DFT results

According to r²SCAN, Pd2AgSn (P4/mmm) (on the lattice of Au2AgSn) has a density of states within about 0.2 eV of the Fermi energy of 0.378 states/eV per atom.
According to LDA, ZrVSi (No. 129) has a density of states within about 0.2 eV of the Fermi energy of 0.493 states/eV per atom.
According to GGA-PBEsol, ErInCu4 (F-43m) has a density of states within about 0.2 eV of the Fermi energy of 1.292 states/eV per atom, a spin polarisation near the Fermi level of -77.56 % and a maximum spin magnetic moment on a single atom of 2.584 μB.
According to rev-vdW-DF2, scandium monoselenide (ScSe) (No. 187) has a density of states within about 0.2 eV of the Fermi energy of 1.414 states/eV per atom, a Fermi velocity averaged over the Fermi surface of 2.213 10⁵ m/s, a directionally averaged bare plasma frequency of 3.646 eV, an in-plane Drude plasma frequency of 3.801 eV, a free-carrier plasma energy in the c direction of 3.315 eV and a directionally averaged resistivity–mean free path product of 10.45 10⁻¹⁶ Ω m².
At the r²SCAN level, CaScZn4 (F-43m) (on the lattice of CaYZn4) shows a density of states within about 0.2 eV of the Fermi energy of 0.485 states/eV per atom, a directionally averaged bare plasma frequency of 4.889 eV and a directionally averaged resistivity–mean free path product of 12.73 10⁻¹⁶ Ω m².
At the rVV10 level, NbMoSSe3 (No. 156) shows a density of states within about 0.2 eV of the Fermi energy of 0.496 states/eV per atom, a VRH shear modulus G of 25.47 GPa, an E_VRH of 65.27 GPa, an elastic tensor component C11 of 151.8 GPa, an elastic tensor component C12 of 48.29 GPa and an elastic tensor component C13 of 13.35 GPa.
According to HSE06, Li2AuCu3 (No. 123) has a density of states within about 0.2 eV of the Fermi energy of 0.205 states/eV per atom.
According to rVV10, LaRhAs (I41md) has a density of states within about 0.2 eV of the Fermi energy of 0.580 states/eV per atom.
According to GGA-PBEsol, MgZr2Ge (No. 123) has a density of states within about 0.2 eV of the Fermi energy of 0.808 states/eV per atom, a Fermi velocity averaged over the Fermi surface of 3.855 10⁵ m/s, a VRH shear modulus G of 46.43 GPa, an E_VRH of 120.5 GPa, an elastic tensor component C11 of 135.9 GPa and an elastic tensor component C12 of 83.19 GPa.
At the r²SCAN+rVV10 level, hexagonal FeGe (P6/mmm) shows a density of states within about 0.2 eV of the Fermi energy of 0.529 states/eV per atom, a spin polarisation near the Fermi level of 1.48 % and a maximum spin magnetic moment on a single atom of 2.340 μB. As measured, it has an ordered moment of 1.67 μB (hexagonal, for Fe, 4.2 K).
At the TM level, YAu2Ge2 (No. 139) shows a density of states within about 0.2 eV of the Fermi energy of 0.244 states/eV per atom.
At the HSE06 level, Y4P3Sb (Cmmm) shows a density of states within about 0.2 eV of the Fermi energy of 0.069 states/eV per atom, a VRH shear modulus G of 56.60 GPa, an E_VRH of 138.0 GPa, a ν_VRH of 0.220, a polycrystalline longitudinal sound velocity of 5.696 km s⁻¹ and a vt (polycrystal) of 3.415 km s⁻¹.